{"formula": "cubic In₃AlP₄", "sg": "P4̄3m", "case": "neutral interstitial Li, 32-atom cell, μ_i = μ_i(pure element)", "xc": "PBE", "defect formation energy [eV]": 0.31}
{"formula": "LaNiSi", "sg": "I41md", "case": "neutral Si vacancy, 30-atom cell", "xc": "r²SCAN", "density of states within about 0.4 eV of the Fermi level [states/eV per atom]": 0.735}
{"formula": "tetragonal PtPdGeSi", "sg": "P4mm", "xc": "PBEsol", "lattice constant a [Å]": 3.447, "lattice constant c [Å]": 5.011, "density [g/cm³]": 11.22, "mean distance to the nearest neighbour [Å]": 2.479, "mean distance from Pd to its 6 nearest neighbours [Å]": 2.550}
{"formula": "monoclinic Cd₆Zn₂S₃Se₅", "sg": "Cm", "xc": "PET-OMat-S (machine-learned potential)", "energy of formation [eV/atom]": -0.65}
{"formula": "SnGeSe4", "sg": "P2/m", "xc": "r2SCAN+D3(BJ)", "energy of formation [eV/atom]": -0.29}
{"formula": "wurtzite AlAs", "sg": "P6₃mc", "case": "(101̄0) facet, 3.5 Å slab", "xc": "revPBE", "electron affinity [eV]": 2.82, "experimental value": "AlAs (zincblende, F-43m): electron affinity 3.5 eV (298 K)"}
{"formula": "CuPt-ordered AlGaAs₂", "sg": "R3m", "case": "(112̄0) facet, 4.0 Å slab", "xc": "HSE06@PBE", "electron affinity [eV]": 3.43}
{"formula": "tetragonal BaClBr", "sg": "P4/nmm", "case": "(100) facet, 7.4 Å slab", "xc": "rev-vdW-DF2", "remark": "doubtful: it includes the strain energy of another functional's geometry", "surface energy [J/m2]": 0.36}